Within r2SCAN meta-GGA, KCON5 (space group #14) is found to have a field gradient Vzz (O) of 25.4 ×10²¹ V/m², a field gradient's asymmetry (O) of 0.37, a quadrupole coupling size (O) of 15.7 MHz and a highest NQR line (O) of 4.60 MHz.
Ni2CaSi (space group #166) was studied in r2SCAN meta-GGA, where its field gradient Vzz (Ca) equals -4.22 ×10²¹ V/m², its field gradient's asymmetry (Ca) equals 0.00, its quadrupole coupling size (Ca) equals 4.16 MHz, its highest NQR line (Ca) equals 0.892 MHz, its field gradient Vzz (Ni) equals 4.64 ×10²¹ V/m² and its field gradient's asymmetry (Ni) equals 0.00.
Ga3CuSr4 (space group #25) was studied in r2SCAN meta-GGA, where its field gradient Vzz (Cu) equals -4.30 ×10²¹ V/m², its field gradient's asymmetry (Cu) equals 0.08, its quadrupole coupling size (Cu) equals 22.9 MHz and its highest NQR line (Cu) equals 11.5 MHz.
CeSO5H (space group #14) was studied in r2SCAN+U, where its field gradient Vzz (H) equals 4.06 ×10²¹ V/m², its field gradient's asymmetry (H) equals 0.02, its quadrupole coupling size (H) equals 0.280 MHz, its highest NQR line (H) equals 0.212 MHz, its field gradient Vzz (S) equals 1.36 ×10²¹ V/m² and its field gradient's asymmetry (S) equals 0.66.
Within r2SCAN+rVV10, AgTlNa2Cl6 (space group #146) is found to have a field gradient Vzz (Tl) of 0.177 ×10²¹ V/m², a field gradient's asymmetry (Tl) of 0.00, a field gradient Vzz (Ag) of 0.49 ×10²¹ V/m² and a field gradient's asymmetry (Ag) of 0.00.
Within r2SCAN+rVV10, Rb2NaZnBi2 (space group Ibam) is found to have a field gradient Vzz (Bi) of -22.2 ×10²¹ V/m², a field gradient's asymmetry (Bi) of 0.53, a quadrupole coupling size (Bi) of 227 MHz and a highest NQR line (Bi) of 36.9 MHz.
Within r2SCAN meta-GGA, Zr6CBi (space group #148) is found to have a field gradient Vzz (Zr) of -9.28 ×10²¹ V/m², a field gradient's asymmetry (Zr) of 0.94, a quadrupole coupling size (Zr) of 39.5 MHz, a highest NQR line (Zr) of 10.5 MHz, a field gradient Vzz (C) of 0.78 ×10²¹ V/m² and a field gradient's asymmetry (C) of 0.00.
SnCu3Br2F6 (space group #12) was studied in r2SCAN+U, where its field gradient Vzz (Sn) equals -13.4 ×10²¹ V/m², its field gradient's asymmetry (Sn) equals 0.07, its field gradient Vzz (Br) equals 18.8 ×10²¹ V/m², its field gradient's asymmetry (Br) equals 1, its quadrupole coupling size (Br) equals 141 MHz and its highest NQR line (Br) equals 81.1 MHz.